First-principles data

[r2SCAN] Mo2CuAl5 [P4/mmm]: calculated bandgap energy = 0.0 eV
[HSE06] MgZrO3 [R3c]: calculated bandgap energy = 6.5 eV
[GW (G₀W₀@r2SCAN)] Ca3C3Br2 [Cmcm], start: r²SCAN: calculated bandgap energy = 2.6 eV
[r2SCAN] ScZr2Si2 [P4/mbm]: calculated bandgap energy = 0.0 eV
[r2SCANh] CaMg4Hg3Si8P16 [I-4]: calculated bandgap energy = 2.2 eV
[DD-r2SCANH with spin-orbit coupling] HgBeS2 [I-42d]: calculated bandgap energy = 2.8 eV
[HSE06] Hf24Ge7O60(CO4) [P-42m]: calculated bandgap energy = 6.1 eV
[B3LYP] Ca7CuZn24O32 [P1]: calculated bandgap energy = 3.0 eV
[r2SCAN+rVV10] PbGeS2 [P21/m]: calculated bandgap energy = 1.2 eV
[DD-r2SCANH with spin-orbit coupling] CuGa5Se8 [C2]: calculated bandgap energy = 1.6 eV
[HSE06] Sr2Ta2O7 [Cmcm]: calculated bandgap energy = 4.4 eV; vs lab value: band gap 4.5 eV
[HSE06] SrMg2Cu2 [C2/m]: calculated bandgap energy = 0.0 eV
[HSE06] Y2AuTe [Cmcm]: calculated bandgap energy = 0.0 eV
[HSE06] Y4Cu4W7O29(SeO3) [P1]: calculated bandgap energy = 1.6 eV
[DD-r2SCANH with spin-orbit coupling] HfTi2O6 [C2/m]: calculated bandgap energy = 5.2 eV
[HSE06] Sr16Sc15SbO40 [Cm]: calculated bandgap energy = 3.7 eV
[HSE06] BiAl(BO3)2 [R-3]: calculated bandgap energy = 5.6 eV
[HSE06] ilmenite NaSbO3 [R-3]: calculated bandgap energy = 4.8 eV; vs lab value: band gap 3.6 eV (ilmenite)
[r2SCAN+rVV10] Ba4SnS5 [I4]: calculated bandgap energy = 2.1 eV
[r2SCAN+rVV10] Y2BiO2 [I4/mmm]: calculated bandgap energy = 0.0 eV; vs lab value: band gap 0 eV (a metal, no gap)
[HSE06] W2NCl9 [P21/c]: calculated bandgap energy = 2.5 eV
[G0W0 with spin-orbit coupling] BaCaSi [Pnma]: calculated bandgap energy = 0.7 eV
[HSE06] Cu3Mn(IO3)6 [P-1]: calculated bandgap energy = 0.0 eV
[HSE06] CuPtAsS2 [Cmc21]: calculated bandgap energy = 0.4 eV